Simulation summary

1. LiTlZnO3 in C2221, #20: DD-RSH-CAM with spin-orbit coupling theoretical difference between the lowest direct and fundamental band gaps (E_dir − E_g) in DD-RSH-CAM 0.00 eV
2. Be2TaN3 in Cmc21, #36: DD-RSH-CAM with spin-orbit coupling theoretical difference between the lowest direct and fundamental band gaps (E_dir − E_g) in DD-RSH-CAM 0.26 eV
3. Tl2In2SeS3 in C2/c, #15: DD-RSH-CAM with spin-orbit coupling theoretical difference between the lowest direct and fundamental band gaps (E_dir − E_g) in DD-RSH-CAM 0.00 eV
4. K4Ti3S14 in C2/c, #15: DD-RSH-CAM theoretical difference between the lowest direct and fundamental band gaps (E_dir − E_g) in DD-RSH-CAM 0.09 eV
5. V2W8Mo2O35 in P-1, #2: DD-RSH-CAM with spin-orbit coupling theoretical difference between the lowest direct and fundamental band gaps (E_dir − E_g) in DD-RSH-CAM 0.27 eV
6. hexagonal lanthana: DD-RSH-CAM with spin-orbit coupling theoretical difference between the lowest direct and fundamental band gaps (E_dir − E_g) in DD-RSH-CAM 0.16 eV
7. Bi3O4I in P4/mmm: DD-RSH-CAM with spin-orbit coupling theoretical difference between the lowest direct and fundamental band gaps (E_dir − E_g) in DD-RSH-CAM 0.30 eV
8. CdAl4P4Se in R3m: DD-RSH-CAM with spin-orbit coupling theoretical difference between the lowest direct and fundamental band gaps (E_dir − E_g) in DD-RSH-CAM 0.83 eV
9. La2GaAlO6 in R-3, #148: DD-RSH-CAM with spin-orbit coupling theoretical difference between the lowest direct and fundamental band gaps (E_dir − E_g) in DD-RSH-CAM 0.03 eV
10. SbTe2F6 in P-1, #2: DD-RSH-CAM with spin-orbit coupling theoretical difference between the lowest direct and fundamental band gaps (E_dir − E_g) in DD-RSH-CAM 0.37 eV
11. K2Si2H7 in R3, #146: DD-RSH-CAM theoretical difference between the lowest direct and fundamental band gaps (E_dir − E_g) in DD-RSH-CAM 0.17 eV
12. Ge4Se3S in P-1: DD-RSH-CAM with spin-orbit coupling theoretical difference between the lowest direct and fundamental band gaps (E_dir − E_g) in DD-RSH-CAM 0.00 eV
13. Li2HfGeO5 in P4/nmm, #129: DD-RSH-CAM with spin-orbit coupling theoretical difference between the lowest direct and fundamental band gaps (E_dir − E_g) in DD-RSH-CAM 0.08 eV
14. GeSi3O in P3, #143: DD-RSH-CAM with spin-orbit coupling theoretical difference between the lowest direct and fundamental band gaps (E_dir − E_g) in DD-RSH-CAM 0.28 eV
15. Sr2Si2H7 in P-3: DD-RSH-CAM with spin-orbit coupling theoretical difference between the lowest direct and fundamental band gaps (E_dir − E_g) in DD-RSH-CAM 0.98 eV
16. NaLi2Al3Sb2Te2Br2 in Pmc21, #26: DD-RSH-CAM with spin-orbit coupling theoretical difference between the lowest direct and fundamental band gaps (E_dir − E_g) in DD-RSH-CAM 0.04 eV
17. Sr2BeAs2 in Ibam, #72: DD-RSH-CAM with spin-orbit coupling theoretical difference between the lowest direct and fundamental band gaps (E_dir − E_g) in DD-RSH-CAM 0.21 eV
18. Li2Tl2GeS4 in C222, #21: DD-RSH-CAM with spin-orbit coupling theoretical difference between the lowest direct and fundamental band gaps (E_dir − E_g) in DD-RSH-CAM 0.11 eV
19. La3Bi5O12 in I-43m, #217: DD-RSH-CAM with spin-orbit coupling theoretical difference between the lowest direct and fundamental band gaps (E_dir − E_g) in DD-RSH-CAM 0.01 eV
20. GeNF in P-3m1, #164: DD-RSH-CAM with spin-orbit coupling theoretical difference between the lowest direct and fundamental band gaps (E_dir − E_g) in DD-RSH-CAM 0.19 eV
21. LiZn2PSe in R3m, #160: DD-RSH-CAM with spin-orbit coupling theoretical difference between the lowest direct and fundamental band gaps (E_dir − E_g) in DD-RSH-CAM 0.00 eV
22. LiPtRhO4 in P4122, #91: DD-RSH-CAM with spin-orbit coupling theoretical difference between the lowest direct and fundamental band gaps (E_dir − E_g) in DD-RSH-CAM 0.00 eV
23. Zn4GeTe5 in P3m1, #156: DD-RSH-CAM with spin-orbit coupling theoretical difference between the lowest direct and fundamental band gaps (E_dir − E_g) in DD-RSH-CAM 0.00 eV
24. Ca3Cd2As2Se2 in R-3m, #166: DD-RSH-CAM with spin-orbit coupling theoretical difference between the lowest direct and fundamental band gaps (E_dir − E_g) in DD-RSH-CAM 0.00 eV
25. monticellite (calcium magnesium orthosilicate) in Pnma, #62: DD-RSH-CAM theoretical difference between the lowest direct and fundamental band gaps (E_dir − E_g) in DD-RSH-CAM 0.00 eV
26. NaGeN in P63mc, #186: DD-RSH-CAM with spin-orbit coupling theoretical difference between the lowest direct and fundamental band gaps (E_dir − E_g) in DD-RSH-CAM 0.33 eV
27. α-hexacelsian (barium aluminosilicate): DD-RSH-CAM with spin-orbit coupling theoretical difference between the lowest direct and fundamental band gaps (E_dir − E_g) in DD-RSH-CAM 0.18 eV
28. SrAl2ThO6 in Cmcm: DD-RSH-CAM with spin-orbit coupling theoretical difference between the lowest direct and fundamental band gaps (E_dir − E_g) in DD-RSH-CAM 0.00 eV
29. LiCa3AlAs2S2 in R3m, #160: DD-RSH-CAM with spin-orbit coupling theoretical difference between the lowest direct and fundamental band gaps (E_dir − E_g) in DD-RSH-CAM 0.34 eV
30. zinc blende cadmium selenide: DD-RSH-CAM with spin-orbit coupling theoretical difference between the lowest direct and fundamental band gaps (E_dir − E_g) in DD-RSH-CAM 0.00 eV
31. mullite-type Bi2Al4O9: DD-RSH-CAM with spin-orbit coupling theoretical difference between the lowest direct and fundamental band gaps (E_dir − E_g) in DD-RSH-CAM 0.00 eV
32. SnS in R3: DD-RSH-CAM with spin-orbit coupling theoretical difference between the lowest direct and fundamental band gaps (E_dir − E_g) in DD-RSH-CAM 0.06 eV